bare Ru(0001), reaction [C5H14NSi]* + HfCp2Me2 → Me* + [C5H14NSi]Hf(C5H5)2Me* (HfCp2Me2 = bis(cyclopentadienyl)dimethylhafnium) at a full inhibitor layer of (dimethylamino)trimethylsilane (bound by SiMe3(NMe2) → SiC5H14N* + ½ H2; 1.9 per nm²), 1.57 nm² cell, gas at 10 Pa | transition-state theory on r2SCAN+rVV10 (remark: not checked against measurements; from a constrained structure, not a true saddle; the product can fall back, so it assumes a further step that takes 1 s; with estimated vibrations) | log10(net TOF / s⁻¹) at 150 °C, without competing reactions: -14.8 | log10(net TOF / s⁻¹) at 250 °C, without competing reactions: -14.7 | log10(net TOF / s⁻¹) at 350 °C, without competing reactions: -14.7
Ru(0001) surface covered by disordered RuO2 with 3.8 OH/nm² (Ru native-oxide model), reaction C4H12NOSi* + H2 → C4H13NOSi + H* at a full inhibitor layer of bis(dimethylamino)dimethylsilane (bound by SiMe2(NMe2)2 + H* → SiC4H12N* + C2H7N; 1.9 per nm²), surface cell area 1.57 nm², p = 10 Pa | transition-state theory on rev-vdW-DF2//r2SCAN+rVV10 (remark: r2SCAN+rVV10 missed its lab check on layers' densities and losses; its electronic state is in doubt; one patch of a glass that a learned potential made; the loss may only thin the layer; the reference surface relaxed to a lower form; the surface rearranged as it relaxed) | log10(net TOF / s⁻¹) at 150 °C, without competing reactions: -0.5 | log10(net TOF / s⁻¹) at 250 °C, without competing reactions: 0.7 | log10(net TOF / s⁻¹) at 350 °C, without competing reactions: 1.2 | log10(net TOF / s⁻¹) at 450 °C, without competing reactions: 1.6
bare W(110), reaction Al(iBu)3 → Al(iBu)2* + iBu* (Al(iBu)3 = triisobutylaluminium) at a full inhibitor layer of (dimethylamino)trimethylsilane (bound by SiMe3(NMe2) → SiC5H14N* + ½ H2; 2.0 per nm²), less one molecule per cell,, 1.48 nm² cell, gas at 10 Pa | transition-state theory on rev-vdW-DF2//r2SCAN+rVV10 (remark: not checked against measurements; from a constrained structure, not a true saddle; the product can fall back, so it assumes a further step that takes 1 s; with estimated vibrations) | log10(net TOF / s⁻¹) at 150 °C, without competing reactions: 1.1 | log10(net TOF / s⁻¹) at 250 °C, without competing reactions: 0.8 | log10(net TOF / s⁻¹) at 350 °C, without competing reactions: -1.4
methylated amorphous SiO2 (a model of SiOCH), with 2.8 Si-CH3 and 1.4 OH per nm², carrying the product of O-H* + MoCp2H2 → O-MoH2(C5H5)* + CpH, reaction MoH2(C5H5)* + H2 → MoH3* + CpH, surface cell area 1.45 nm², p = 10 Pa | transition-state theory on rev-vdW-DF2//r2SCAN+rVV10 (remark: not checked against measurements; a higher saddle may lie on the way; an unconfirmed saddle; one patch of a glass that a learned potential made; the slab may have a lower form) | log10(net TOF / s⁻¹) at 150 °C, without competing reactions: -30.0 | log10(net TOF / s⁻¹) at 250 °C, without competing reactions: -22.7 | log10(net TOF / s⁻¹) at 350 °C, without competing reactions: -17.7 | log10(net TOF / s⁻¹) at 450 °C, without competing reactions: -14.2
bare TiN(100), reaction Ru(EtCp)2 → C14H17Ru* + H* (by C-H scission, on the surface's metal atoms; Ru(EtCp)2 = bis(ethylcyclopentadienyl)ruthenium) at a full inhibitor layer of phenylphosphonic acid (bound by PhPO3H2 → PC6H6O3* + ½ H2; 4.5 per nm²), 1.78 nm² cell, gas at 10 Pa | transition-state theory on rev-vdW-DF2//r2SCAN+rVV10 (remark: not checked against measurements; from a constrained structure, not a true saddle; its electronic state is in doubt; the final products' energy is unknown; with estimated vibrations) | log10(net TOF / s⁻¹) at 150 °C, without competing reactions: -37.1 | log10(net TOF / s⁻¹) at 250 °C, without competing reactions: -30.2 | log10(net TOF / s⁻¹) at 350 °C, without competing reactions: -25.4
amorphous HfO2 surface with an OH density of 6.7 nm⁻², reaction [C4H9S]* + HfCp(OMe)3 → OMe* + [C4H9S]Hf(C5H5)(OMe)2 (HfCp(OMe)3 = (cyclopentadienyl)trimethoxohafnium) at a full inhibitor layer of butanethiol (bound by BuSH + OH* → C4H9S* + H2O; 3.3 per nm²), less one molecule per cell,, surface cell area 1.19 nm², p = 10 Pa | transition-state theory on optB88-vdW//r2SCAN+rVV10 (remark: not checked against measurements; no saddle was found; one patch of a glass that a learned potential made; the products lie above the transition state; with estimated vibrations) | log10(net TOF / s⁻¹) at 150 °C, without competing reactions: -13.2 | log10(net TOF / s⁻¹) at 250 °C, without competing reactions: -8.7 | log10(net TOF / s⁻¹) at 350 °C, without competing reactions: -6.7
Co(0001) at full monolayer H* coverage on fcc sites, reaction MoCl5 → MoCl4* + Cl*, surface cell area 0.84 nm², p = 10 Pa | transition-state theory on r2SCAN+rVV10 (remark: this method missed its lab check on sticking probabilities; a product has no bond to the surface, and might desorb; a structure isn't fully relaxed; another reaction may be faster; the adsorbed molecule has a nearly broken bond; the product can fall back, so it assumes a further step that takes 1 s; the saddle may be that of another motion) | log10(net TOF / s⁻¹) at 150 °C, without competing reactions: -9.5 | log10(net TOF / s⁻¹) at 250 °C, without competing reactions: -10.0 | log10(net TOF / s⁻¹) at 350 °C, without competing reactions: -10.2 | log10(net TOF / s⁻¹) at 450 °C, without competing reactions: -10.4
Si0.5Ge0.5(100), with OH on each dimer's Si and H on its Ge, on alternate sides of the row, reaction O-H* + MoOCl4 → O-MoOCl3* + HCl, 1.22 nm² cell, gas at 10 Pa | transition-state theory on HSE06-D3(BJ)//r2SCAN+rVV10 (remark: r2SCAN+rVV10 missed its lab check on sticking probabilities; an electron probably moves on adsorption; its electronic state is in doubt; one random arrangement of the alloy) | log10(net TOF / s⁻¹) at 150 °C, without competing reactions: 2.5 | log10(net TOF / s⁻¹) at 250 °C, without competing reactions: 3.9 | log10(net TOF / s⁻¹) at 350 °C, without competing reactions: 4.1 | log10(net TOF / s⁻¹) at 450 °C, without competing reactions: 4.1
bare W2N(001) isostructural with tetragonal β-Mo2N, reaction MoCl5 → MoCl4* + Cl*, surface cell area 1.46 nm², p = 10 Pa | transition-state theory on optB88-vdW//r2SCAN+rVV10 (remark: r2SCAN+rVV10 missed its lab check on sticking probabilities; its electronic state is in doubt; no saddle was found; the product can fall back, so it assumes a further step that takes 1 s; the slab has a lower form) | log10(net TOF / s⁻¹) at 150 °C, without competing reactions: -1.2 | log10(net TOF / s⁻¹) at 250 °C, without competing reactions: -0.8 | log10(net TOF / s⁻¹) at 350 °C, without competing reactions: -0.6 | log10(net TOF / s⁻¹) at 450 °C, without competing reactions: -0.4
β-Si3N4(0001) with 6.0 OH and 6.0 NH per nm², carrying the product of O-H* + Mo(PhEt)2 → O-Mo(PhEt)(PhEt·H)*, reaction Mo(PhEt)(PhEt·H)* + H2 → MoH(PhEt)(PhEt·H)* + H* (with that H on an atom that held the fragment), surface cell area 1.50 nm², p = 10 Pa | transition-state theory on HSE06-D3(BJ)//r2SCAN+rVV10 (remark: not checked against measurements; a by-product's leaving isn't counted; a lower path may exist; a product has no bond to the surface, and might desorb; other bonds change too; the product can fall back, so it assumes a further step that takes 1 s; the reference surface relaxed to a lower form; the slab has a lower form; the surface rearranged as it relaxed) | log10(net TOF / s⁻¹) at 150 °C, without competing reactions: -8.2 | log10(net TOF / s⁻¹) at 250 °C, without competing reactions: -6.1 | log10(net TOF / s⁻¹) at 350 °C, without competing reactions: -6.0 | log10(net TOF / s⁻¹) at 450 °C, without competing reactions: -6.6
hydroxylated monoclinic ZrO2(-111), with 4.5 bridging OH per nm², reaction O-[C3H9Si]* + HfCl4 → O-HfCl3* + [C3H9Si]Cl at a full inhibitor layer of (dimethylamino)trimethylsilane (bound by SiMe3(NMe2) + H* → SiC3H9* + C2H7N; 3.0 per nm²), 1.33 nm² cell, gas at 10 Pa | transition-state theory on optB88-vdW//r2SCAN+rVV10 (remark: not checked against measurements; from a constrained structure, not a true saddle; the top may be a constrained point on the way into the layer; with estimated vibrations) | log10(net TOF / s⁻¹) at 150 °C, without competing reactions: -8.8 | log10(net TOF / s⁻¹) at 250 °C, without competing reactions: -7.5 | log10(net TOF / s⁻¹) at 350 °C, without competing reactions: -6.6
clean copper (111) surface, reaction [C6H5S]* + Ru(tmm)(CO)3 → [C6H5S]Ru(tmm)(CO)2* + CO (Ru(tmm)(CO)3 = tricarbonyl(trimethylenemethane)ruthenium) at a full inhibitor layer of benzenethiol (bound by PhSH → C6H5S* + ½ H2; 5.4 per nm²), surface cell area 1.48 nm², p = 10 Pa | transition-state theory on rev-vdW-DF2//r2SCAN+rVV10 (remark: not checked against measurements; from a constrained structure, not a true saddle; the final products' energy is unknown; with estimated vibrations) | log10(net TOF / s⁻¹) at 150 °C, without competing reactions: -112.9 | log10(net TOF / s⁻¹) at 250 °C, without competing reactions: -91.5 | log10(net TOF / s⁻¹) at 350 °C, without competing reactions: -77.0
wurtzite CoO(0001) with 5.7 bridging OH per nm² (a model of cobalt's native oxide), reaction Ru(acac)2(CO)2 → RuC12H14O6* (in which the surface's O-H bond parts; Ru(acac)2(CO)2 = bis(acetylacetonato)dicarbonylruthenium), 1.40 nm² cell, gas at 10 Pa | transition-state theory on rev-vdW-DF2//r2SCAN+rVV10 (remark: this method missed its lab check on sticking probabilities; a lower, reacted state exists; the product can fall back, so it assumes a further step that takes 1 s; this method nearly closes the oxide's gap) | log10(net TOF / s⁻¹) at 150 °C, without competing reactions: -4.7 | log10(net TOF / s⁻¹) at 250 °C, without competing reactions: -5.9 | log10(net TOF / s⁻¹) at 350 °C, without competing reactions: -7.6 | log10(net TOF / s⁻¹) at 450 °C, without competing reactions: -8.8
clean molybdenum (110) surface, reaction ZnEt2 → C4H9Zn* + H* (by C-H scission; ZnEt2 = diethylzinc) at a full inhibitor layer of butanethiol (bound by BuSH → C4H9S* + ½ H2; 5.9 per nm²), less one molecule per cell,, surface cell area 1.54 nm², p = 10 Pa | transition-state theory on r2SCAN+rVV10 (remark: not checked against measurements; from a constrained structure, not a true saddle; other bonds change too; the top may be a constrained point on the way into the layer; with estimated vibrations) | log10(net TOF / s⁻¹) at 150 °C, without competing reactions: 2.0 | log10(net TOF / s⁻¹) at 250 °C, without competing reactions: 1.5 | log10(net TOF / s⁻¹) at 350 °C, without competing reactions: 1.1
amorphous Al2O3 surface with an OH density of 7.2 nm⁻², reaction acetone → acetone* (bound by its C and its O, with one of the surface's OH pulled off it and onto the C in the product's settled form), surface cell area 1.11 nm², p = 10 Pa | transition-state theory on HSE06-D3(BJ)//r2SCAN+rVV10 (remark: r2SCAN+rVV10 missed its lab check on sticking probabilities; a lower path may exist; includes a surface proton's move; one patch of a glass that a learned potential made; the product can fall back, so it assumes a further step that takes 1 s; the slab has a lower form) | log10(net TOF / s⁻¹) at 150 °C, without competing reactions: -7.2 | log10(net TOF / s⁻¹) at 250 °C, without competing reactions: -8.8 | log10(net TOF / s⁻¹) at 350 °C, without competing reactions: -9.9 | log10(net TOF / s⁻¹) at 450 °C, without competing reactions: -10.6